heterobilayer with GaSe-structured AlTe on top of polar α-In2Se3, 1×1 on 1×1 cells, the polar layer strained to fit, as the polar layer's dipole switches from away from GaSe-type AlTe to toward it; rev-vdW-DF2 (remark: not checked against measurements); ΔE per unit area: 1.87 meV/Å^2; change in electrostatic potential difference (top vacuum minus bottom vacuum): 2.006 V; change in the mean electrostatic potential at GaSe-type AlTe's atoms relative to the polar layer's: 0.907 V
ML SnSe2/ML In2S3 vdW heterostructure (In2S3 in the polar α-In2Se3 phase), 1×1 cell on a 1×1 polar layer, mismatch taken up by the polar layer, as its dipole flips from pointing away from SnSe2 to pointing at it; optB86b-vdW (remark: not checked against measurements); ΔE per unit area: 0.90 meV/Å^2; change in electrostatic potential difference (top vacuum minus bottom vacuum): 2.789 V; Δ[⟨φ⟩(SnSe2 atoms) − ⟨φ⟩(polar-layer atoms)]: 1.340 V
monolayer HfS2 on a polar monolayer of CuInP2S6, √3×√3 on 1×1 cells, rotated by 30°, the polar layer strained to fit, as the polar layer's dipole switches from away from HfS2 to toward it; optB86b-vdW (remark: not checked against measurements); ΔE per unit area: -1.60 meV/Å^2; change in electrostatic potential difference (top vacuum minus bottom vacuum): 0.905 V; change in ΔEV (EV of HfS2 minus EV of the polar layer): -0.438 eV; change in conduction band offset (HfS2 CBM minus polar-layer CBM): -0.505 eV; Δ[⟨φ⟩(HfS2 atoms) − ⟨φ⟩(polar-layer atoms)]: 0.488 V
monolayer SnS2 on a polar monolayer of CuInP2Se6, √3×√3 on 1×1 cells, rotated by 30°, the polar layer strained to fit, as the polar layer's dipole switches from away from SnS2 to toward it; HSE06-D3(BJ) on r2SCAN+rVV10 geometries (remark: not checked against measurements; probably too large, from the D3 term); ΔE per unit area: -2.07 meV/Å^2
ML SnS2/ML Ga2Se3 vdW heterostructure (Ga2Se3 in the polar α-In2Se3 phase), 1×1 cell on a 1×1 polar layer, mismatch taken up by the polar layer, as its dipole flips from pointing away from SnS2 to pointing at it; HSE06-D3(BJ) on r2SCAN+rVV10 geometries (remark: not checked against measurements; rough, as the gap is nearly or fully closed); ΔE per unit area: 1.03 meV/Å^2
monolayer PtS2 on a polar monolayer of α-In2Se3-type Ga2S3, 1×1 on 1×1 cells, the polar layer strained to fit, as the polar layer's dipole switches from away from PtS2 to toward it; r2SCAN+rVV10 (remark: not checked against measurements); ΔE per unit area: 0.71 meV/Å^2; change in electrostatic potential difference (top vacuum minus bottom vacuum): 3.216 V; change in conduction band offset (PtS2 CBM minus polar-layer CBM): -1.561 eV; Δ[⟨φ⟩(PtS2 atoms) − ⟨φ⟩(polar-layer atoms)]: 1.577 V
ML InSe/ML Ga2Te3 vdW heterostructure (Ga2Te3 in the polar α-In2Se3 phase), 1×1 cell on a 1×1 polar layer, mismatch taken up by the polar layer, as its dipole flips from pointing away from InSe to pointing at it; r2SCAN+rVV10 (remark: not checked against measurements; rough, as the gap is nearly or fully closed); ΔE per unit area: 0.79 meV/Å^2; change in electrostatic potential difference (top vacuum minus bottom vacuum): 1.764 V; Δ[⟨φ⟩(InSe atoms) − ⟨φ⟩(polar-layer atoms)]: 0.853 V
MoS2/CuInP2Se6 heterostructure (monolayer on polar monolayer), 2×2 cell on a 1×1 polar layer, mismatch taken up by the polar layer, as its dipole flips from pointing away from MoS2 to pointing at it; r2SCAN+rVV10 (remark: not checked against measurements); ΔE per unit area: -1.55 meV/Å^2; change in electrostatic potential difference (top vacuum minus bottom vacuum): 0.740 V; change in conduction band offset (MoS2 CBM minus polar-layer CBM): -0.395 eV; Δ[⟨φ⟩(MoS2 atoms) − ⟨φ⟩(polar-layer atoms)]: 0.359 V